{"compound": "CoTiF6", "space_group": "R-3", "system": "at 600 K", "method": "r²SCAN+U", "lattice thermal conductivity (a) [W/(m K)]": 2.1, "lattice thermal conductivity (b) [W/(m K)]": 2.1, "lattice thermal conductivity (c) [W/(m K)]": 2.7}
{"compound": "LaMgCuP2", "space_group": "P3m1", "method": "DFT (r2SCAN)", "remark": "signs depend on the cell's orientation", "piezoelectric stress coefficient (e15) [C/m²]": -0.58, "piezoelectric stress coefficient (e22) [C/m²]": 0.48, "piezoelectric stress coefficient (e31) [C/m²]": -0.21, "piezoelectric stress coefficient (e33) [C/m²]": 1.06}
{"compound": "Sr2ScAlO5", "space_group": "Ima2", "system": "hole carriers", "method": "r²SCAN + spin-orbit coupling", "highest power factor over relaxation time (300 K) [×10¹⁰ W/(m K² s)]": 8.9, "highest power factor over relaxation time (600 K) [×10¹⁰ W/(m K² s)]": 24, "highest power factor over relaxation time (900 K) [×10¹⁰ W/(m K² s)]": 37}
{"compound": "FeSeS", "space_group": "P21/c", "method": "DFT (r2SCAN)", "mean on site force constant (Fe) [N/m]": 264, "mean on site force constant (Se) [N/m]": 212, "mean on site force constant (S) [N/m]": 210}
{"compound": "CuPSe", "space_group": "Pnma", "method": "r²SCAN + spin-orbit coupling", "remark": "The undoped crystal's own electrons and holes change the coefficient by 10 μV/K or more up to 10²¹ per cm³ at 300 K, up to 10²¹ at 600 K and up to 10²¹ at 900 K, and the second set's often at heavier doping and lower temperature too. Those values, of which some even have their sign reversed, hang on the overlap, and on giving electrons and holes the same relaxation time. r2SCAN can close a real gap", "undoped conductivity over relaxation time (300 K) [×10¹⁸ per Ω m s]": 45, "undoped conductivity over relaxation time (600 K) [×10¹⁸ per Ω m s]": 51, "undoped conductivity over relaxation time (900 K) [×10¹⁸ per Ω m s]": 59}
{"compound": "Cs2BeTe2", "space_group": "Ibam", "method": "r²SCAN+rVV10", "highest phonon frequency [cm-1]": 435, "mean phonon frequency [cm-1]": 130, "Debye temperature of the mean phonon frequency [K]": 250, "widest phonon gap [cm-1]": 185, "zero point energy [meV/atom]": 24.2, "isochoric specific heat at 298 K [J/(g K)]": 0.222}
{"compound": "Zn2Ga2O5", "space_group": "R3m", "system": "mobile electrons", "method": "r²SCAN + spin-orbit coupling", "Seebeck coefficient at 600 K (doping 1e+18 per cm³) [μV/K]": -399, "Seebeck coefficient at 600 K (doping 1e+19 per cm³) [μV/K]": -209, "Seebeck coefficient at 600 K (doping 1e+20 per cm³) [μV/K]": -69}
{"compound": "Li2Si2O5", "space_group": "Ccc2", "system": "at 300 K", "method": "DFT (r2SCAN)", "frequency below which heat is carried (50%) [cm-1]": 67, "frequency below which heat is carried (90%) [cm-1]": 271}
{"compound": "LuOI", "space_group": "P4/nmm", "system": "hole carriers", "method": "r²SCAN + spin-orbit coupling", "highest power factor over relaxation time (300 K) [×10¹⁰ W/(m K² s)]": 46, "highest power factor over relaxation time (600 K) [×10¹⁰ W/(m K² s)]": 91, "highest power factor over relaxation time (900 K) [×10¹⁰ W/(m K² s)]": 120}
{"compound": "ZnAlON", "space_group": "Pca21", "method": "DFT (r2SCAN)", "powder d [pm/V]": 1.99, "largest d with pump and harmonic polarised alike [pm/V]": 4.53, "Miller ratio [pm/V]": 0.066}
{"compound": "C4H3Cl4O4Rb", "space_group": "P-1", "method": "r²SCAN and r²SCAN+rVV10", "electronic permittivity": 2.56, "ionic permittivity": 1.16, "refractive index": 1.60, "birefringence": 0.121, "reflectance below the gap": 0.053, "electronic polarisability [Å³ per formula unit]": 19.8}
{"compound": "InBi", "space_group": "P4/nmm", "method": "r²SCAN+rVV10", "mean linear thermal expansion at 300 K [ppm/K]": 12.8, "fully quasi harmonic thermal expansion at 300 K [ppm/K]": 14.0, "electrons part of thermal expansion [ppm/K]": 0.1, "mean Gruneisen parameter at 300 K": 0.93, "thermal pressure at 300 K [MPa/K]": 1.3, "zero point swelling [% of volume]": 0.17, "measured": "linear thermal expansion coefficient = -85 10⁻⁶/K (B10 tetragonal, along c, 298 K), Grüneisen parameter = 0.6 (B10 tetragonal, 298 K, approximate value)"}